crystal  case  method  remark  result
film of cubic Ba₂MgWO₆(100) on matlockite-type CaHBr(001)  -  r2SCAN+rVV10  -  work of separation 0.42 J/m²; shortest distance across 2.87 Å; interface dipole 0.75 eV
Ru(0001) deposited on MgO(110)  -  r2SCAN+rVV10 with HSE06 band edges  -  electron barrier 3.13 eV
Cmce LaOS(201) on P-31m BaSb2O6(11-20)  -  r2SCAN+rVV10  -  work of separation 1.64 J/m²; shortest distance across 1.98 Å; interface dipole -0.94 eV
orthorhombic Cr₃C₂(100) on orthorhombic Sc₂Te₃(001)  -  r2SCAN+rVV10 with HSE06 band edges  this method failed a lab check: a barrier's change between two metals on one substrate  electron barrier 0.16 eV; hole barrier 0.17 eV
Pnma Nb2C(100) on I-4 BAsO4(100)  -  r2SCAN+rVV10 with HSE06 band edges  this method failed a lab check: a barrier's change between two metals on one substrate  electron barrier 1.69 eV; hole barrier 5.06 eV
interface between AlCd and HfO₂  -  r2SCAN meta-GGA  a learned potential made the glass; this method failed a lab check: effective work function on HfO₂  effective work function 3.456 eV
Ge/Si(001) heterojunction with Te on an interfacial Ge or Si site  1.69 × 10¹⁴ atoms per square centimeter  r2SCAN meta-GGA  -  energy relative to the main interface site (in place of Si, in the interior of Si) -0.01 eV; energy relative to the main interface site (in place of Si, in the sixth atomic layer of Si) -0.01 eV; energy relative to the main interface site (in place of Si, in the third atomic layer of Si) 0.00 eV; energy relative to the main interface site (in place of Si, in the second atomic layer of Si) 0.02 eV; energy relative to the main interface site (in place of Si, in the first atomic layer of Si) 0.07 eV; energy relative to the main interface site (in place of Ge, in the first atomic layer of Ge) 0.02 eV
film of cubic HoTl(111) on tetragonal GeO₂(101)  -  r2SCAN+rVV10  this method failed a lab check: work of separation  work of separation 4.29 J/m²
Ag(001) deposited on WO₂(100)  -  r2SCAN+rVV10  -  work of separation 1.19 J/m²; work of adhesion (at most twice the metal's surface energy) 1.19 J/m²; contact angle 94 degrees; spacing 2.07 Å
Ir(100) contact to ML WSe₂  -  r2SCAN+rVV10  -  unrelaxed work of separation 1.182 J/m²; spacing 2.463 Å; work function of the contact 5.751 eV; change of vacuum level on adding the sheet -1.283 eV
Fd-3m C(110) on F-43m BN(110)  -  r2SCAN+rVV10  this method missed its lab check  conduction offset (film less substrate) 0.95 eV
NiAs2 on β-Ga2O3(100)  -  r2SCAN with HSE06 band edges  this method failed its lab check  electron barrier 1.51 eV; hole barrier 2.68 eV
film of hexagonal AlN(112̄0) on fcc Ni(110)  -  r2SCAN+rVV10  an idealized interface; this method failed its lab check  inverse interface capacitance with relaxed ions -0.9 m²/F; added equivalent oxide thickness with relaxed ions -0.3 Å
interface between Hf₅Si₃ and Si(110), with Sr segregated at the interface  -  r2SCAN meta-GGA  -  interface energy 0.97 J/m²
tetragonal SrS₂(001)/antifluorite Na₂Te(111) junction  -  r2SCAN+rVV10 with HSE06 band edges  -  valence offset (film less substrate) -1.57 eV; conduction offset (film less substrate) -1.92 eV
film of orthorhombic Ba₂ZnAs₂(010) on tetragonal Zr₃GeO₈(101)  -  r2SCAN+rVV10  -  work of separation 1.39 J/m²; shortest distance across 2.47 Å; interface dipole -0.83 eV